| formula | space group | method | remark | result |
|---|---|---|---|---|
| rhombohedral C3Ge5Si7Zr | R3m, no. 160 | PET-MAD-S 1.6 (machine-learned potential) | - | elastic stiffness coefficient c11 154.8 GPa; elastic stiffness coefficient c12 69.33 GPa; elastic stiffness coefficient c13 59.70 GPa; elastic stiffness coefficient c33 225.3 GPa; elastic stiffness coefficient c44 -70.05 GPa |
| trigonal Al9In3N2 | P-3m1, no. 164 | PET-MAD-S 1.6 (machine-learned potential) | doubtful: the cell is unstable against strain in DFT | elastic stiffness coefficient c11 68.60 GPa; elastic stiffness coefficient c12 96.91 GPa; elastic stiffness coefficient c13 65.30 GPa; elastic stiffness coefficient c33 102.4 GPa; elastic stiffness coefficient c44 25.51 GPa |
| tetragonal ClFNa | I4/mmm, no. 139 | PBEsol | doubtful: the cell is unstable against strain in DFT | elastic stiffness coefficient c11 67.42 GPa; elastic stiffness coefficient c12 9.02 GPa; elastic stiffness coefficient c13 10.82 GPa; elastic stiffness coefficient c33 76.66 GPa; elastic stiffness coefficient c44 -6.16 GPa |
| Pb4Hg2Se5Te | P-3m1 | HSE06 | - | elastic stiffness coefficient c11 70.73 GPa; elastic stiffness coefficient c12 50.88 GPa; elastic stiffness coefficient c13 40.63 GPa; elastic stiffness coefficient c33 78.06 GPa; elastic stiffness coefficient c44 6.73 GPa |
| NiNb | Pm-3m | MACE-MPA-0 (machine-learned potential) | doubtful: the cell is unstable against strain in DFT | elastic stiffness coefficient c11 146.3 GPa; elastic stiffness coefficient c12 197.8 GPa; elastic stiffness coefficient c44 46.76 GPa |
| CuSbS2 | R3m | MACE-MPA-0 (machine-learned potential) | - | elastic stiffness coefficient c11 -83.24 GPa; elastic stiffness coefficient c12 202.7 GPa; elastic stiffness coefficient c13 29.60 GPa; elastic stiffness coefficient c33 46.14 GPa; elastic stiffness coefficient c44 4.47 GPa |
| tetragonal Lu4ScTl5 | P4/mmm, no. 123 | PET-OMat-S (machine-learned potential) | doubtful: it relaxed to a cell whose proportions differ from the given one's by over 8% | elastic stiffness coefficient c11 60.07 GPa; elastic stiffness coefficient c12 51.26 GPa; elastic stiffness coefficient c13 57.38 GPa; elastic stiffness coefficient c33 59.38 GPa; elastic stiffness coefficient c44 28.34 GPa |
| tetragonal GaRu2Zn | I4/mmm, no. 139 | PET-OMat-S (machine-learned potential) | - | elastic stiffness coefficient c11 174.9 GPa; elastic stiffness coefficient c12 209.5 GPa; elastic stiffness coefficient c13 123.7 GPa; elastic stiffness coefficient c33 203.3 GPa; elastic stiffness coefficient c44 67.68 GPa; highest phonon frequency at q = 0 for the cell used in the calculation 220.5 cm^-1 |